{"formula": "orthorhombic ScGdO3", "xc": "DFT (r2SCAN)", "shear modulus of elasticity [GPa]": 88, "Young's modulus of elasticity [GPa]": 228}
{"formula": "WLaO4Cl", "sg": "P2_1/c, monoclinic", "xc": "DFT (r2SCAN)", "V/N [Å^3/atom]": 16.2}
{"formula": "(001)-oriented Sr2Si3O8 surface", "sg": "P2_1/c, monoclinic", "xc": "DFT (r2SCAN)", "surface formation energy [J/m^2]": 0.87}
{"formula": "SnNiZnO4", "sg": "Imma, orthorhombic", "xc": "r2SCAN+U", "maximum magnetic moment on an individual atom [μ_B]": 1.69, "saturation magnetization [T]": 0.00, "energy gain of the FM state over the most stable alternative spin configuration [meV per magnetic atom]": -5}
{"formula": "AlIr3Fe4", "sg": "P2_1/m, monoclinic", "xc": "DFT (r2SCAN)", "magnetization M [μB/atom]": 1.75}
{"formula": "Ir4LuB4", "sg": "I4_1/acd, tetragonal", "xc": "DFT (r2SCAN)", "V/N [Å^3/atom]": 11.8}
{"formula": "Pb2CdS3", "sg": "C2/m", "xc": "DFT (r2SCAN)", "electronic contribution to the dielectric constant from r2SCAN": 11.50}
{"formula": "Zr5SnB8Bi", "sg": "P3m1, trigonal", "xc": "r2SCAN+rVV10", "magnetization M [μB/atom]": 0.00}
{"formula": "MgSc4Al6O16", "sg": "C2/m", "case": "neutral O vacancy, O-rich", "xc": "DFT (r2SCAN)", "formation energy [eV]": 6.73}
{"formula": "NaLi5Au3Sn3", "sg": "P3m1", "xc": "r2SCAN+rVV10", "Wulff-averaged surface energy [J/m^2]": 0.55, "fractional area of the dominant set of symmetry-equivalent faces on the Wulff polyhedron [%]": 51, "Wulff shape flatness": 2.01, "particle elongation (Gibbs–Wulff construction)": 1, "Wulff shape sphericity Ψ": 0.81, "5 nm particle formation energy [eV atom⁻¹]": -0.400}
{"formula": "NaBiS2", "sg": "P41212", "xc": "DFT (r2SCAN)", "V/N [Å^3/atom]": 24.2}
{"formula": "(211)-oriented AlAcO3 surface", "sg": "Pm-3m, cubic", "xc": "DFT (r2SCAN)", "surface formation energy [J/m^2]": 1.55}
{"formula": "B37N35", "sg": "P1", "xc": "DFT (r2SCAN)", "volumetric mass density [g/cm3]": 2.19, "energy above the convex hull of competing phases [meV/atom]": 62, "cohesive energy [eV atom⁻¹]": 6.79}
{"formula": "Cu26Na3", "sg": "Cmcm, orthorhombic", "xc": "r2SCAN+rVV10", "volumetric mass density [g/cm3]": 7.10, "energy above the convex hull of competing phases [meV/atom]": 27, "cohesive energy [eV atom⁻¹]": 3.79, "Fermi-level density of states [per eV per atom]": 0.31}
{"formula": "Ir3Sn4O14", "sg": "Cmmm, orthorhombic", "xc": "DFT (r2SCAN)", "enthalpy of formation [eV atom⁻¹]": -1.45}
{"formula": "Mg3S2O12Se", "sg": "Cmcm, orthorhombic", "xc": "DFT (r2SCAN)", "volumetric mass density [g/cm3]": 3.30, "energy above the convex hull of competing phases [meV/atom]": 5, "cohesive energy [eV atom⁻¹]": 4.58}
{"formula": "InAl3O6", "sg": "R3", "xc": "DFT (r2SCAN)", "theoretical energy band gap [eV]": 4.49}
{"formula": "(001)-oriented In2Sc3Te6 surface", "sg": "C2/m, monoclinic", "xc": "r2SCAN+rVV10", "work function [eV]": 4.43}
{"formula": "Pt3RhSb4", "sg": "P-3m1, trigonal", "xc": "DFT (r2SCAN)", "V/N [Å^3/atom]": 20.4}
{"formula": "(112)-oriented In2Pd2Ni4N surface", "sg": "I4/mmm, tetragonal", "case": "treated as non-magnetic", "xc": "DFT (r2SCAN)", "work function [eV]": 4.63}
{"formula": "Mg3Ni2", "sg": "P4132", "case": "(211) surface, no spin", "xc": "DFT (r2SCAN)", "surface formation energy [J/m^2]": 1.11}
{"formula": "Ga2Mg5O8", "sg": "Immm, orthorhombic", "xc": "hybrid DFT (HSE06)", "V/N [Å^3/atom]": 9.7}
{"formula": "(110)-oriented HfMnN2 surface", "sg": "Pna2_1, orthorhombic", "xc": "DFT (r2SCAN)", "remark": "may be polar", "surface formation energy [J/m^2]": 1.65}
{"formula": "(010)-oriented AlFe surface", "sg": "P2_1/m, monoclinic", "xc": "DFT (r2SCAN)", "work function [eV]": 4.57}